Calculated properties

According to DD-PBE0 on r²SCAN geometries, a single Ge interstitial in amorphous SiO2 containing one OH group for every six Si atoms (net charge +1, Fermi energy at midgap, cell average over ground-state sites) (remark: not checked against measurements; the glass is a bond-switching model) has an insertion energy relative to an isolated Ge atom of -1.75 eV.

At the RPBE on r²SCAN geometries level, the cadmium interstitial (Cd_i) in hexagonal VN (#187) (remark: not checked against measurements; a structure wasn't relaxed in its final electronic state; it pushes an atom of V off its site) shows a solution energy of Cd relative to bulk Cd of 15.16 eV.